Simulation summary

When AgCl (Fm-3m) is measured, the band gap is 3.2 eV (298 K). HSE predicts that silver monochloride (AgCl) (P6₃/mmc) has a computed VBM–CBM gap of 2.3 eV.